LDA predicts that NaAg₂AlF₆ (Fm3̄m, no. 225) (at a pressure of 1.5 GPa) has an effective mass of electrons of 0.44 m₀.
PBEsol predicts that Ti₂CrZn (P4/mmm, no. 123) has an elastic stiffness coefficient c13 of 109.1 GPa, an elastic stiffness coefficient c33 of 172.4 GPa, an elastic stiffness coefficient c44 of 31.05 GPa, a Poisson's ratio νH in the Hill approximation of 0.361, a polycrystalline P-wave velocity of 5.701 km/s and an isotropic aggregate VS of 2.659 km/s.
PBEsol gives Zr₂CuAsP (P3m1, no. 156) a cell volume per atom of 17 Å^3/atom.
HSE12 gives SrPb5Se6 (C2/m) a computed energy gap of 1.6 eV.
HSE06 gives MgCu₂Zn₃Si₂ (P3m1, no. 156) (remark: doubtful: it includes the strain energy of another functional's geometry) a formation energy of 0.1 eV/atom.
BLYP predicts that La₅Ag₄Sn (P4/mmm, no. 123) has a DOS near EF (about ±0.2 eV) of 1.167 states/eV per atom.
HSE06 gives Rb₂NaTa₃O₉ (P3̄m1, no. 164) a computed energy gap of 3.5 eV.
PBEsol gives Ca₅P₈ (C2/m, no. 12) (biaxially strained by -1% in the (001) plane) an effective mass of electrons of 0.46 m₀.
OFR2 predicts that Fr₂PdF₅ (P4/mmm, no. 123) (remark: doubtful: it includes the strain energy of another functional's geometry) has a formation energy of -2.1 eV/atom.
r2SCAN+D3(BJ) predicts that ordered Hf₀.₅Ti₀.₅Se₂ (P1̄, no. 2) has a cell volume per atom of 24 Å^3/atom.
PBEsol gives Mo₄N₃ (I4/mmm, no. 139) (fixed Ti₄N₃ cell) a DOS near EF (about ±0.2 eV) of 0.835 states/eV per atom.
r2SCAN predicts that In4Al3Sb2As5 (R3m) has a cell parameter a of 4.283 Å, a c-axis lattice parameter of 73.67 Å, a crystal density of 4.929 g/cm3, a ⟨dNN⟩ of 2.576 Å, a min. Al–1NN distance of 2.449 Å and a longest center-to-vertex distance in the Al coordination polyhedron of 2.674 Å.